LAK predicts that B2 TiNi (remark: in its own antiferromagnetic order) has a magnetization M of 0.0 μ_B/atom.